First-principles data

Formula  System  Functional  Remark  log10 of the first-order rate constant for barrier crossing in 1/s at 100 °C  log10 of the first-order rate constant for barrier crossing in 1/s at 200 °C  log10 of the first-order rate constant for barrier crossing in 1/s at 300 °C  log10 of the first-order rate constant for barrier crossing in 1/s at 400 °C
amorphous SiO2 with 4.1 OH per nm²  reaction O-H* + O-SiMe(OMe)2* → (O)2SiMe(OMe)* + MeOH (later ligand exchange; following O-H* + SiMe(OMe)3 → O-SiMe(OMe)2* + MeOH; the grafted Si is bonded to one O of the surface), 1.45 nm² cell  transition-state theory on RPBE//r²SCAN+rVV10  r2SCAN+rVV10 missed its lab check on barriers; one patch of a glass that a learned potential made  -6.9  -3.0  -0.5  1.2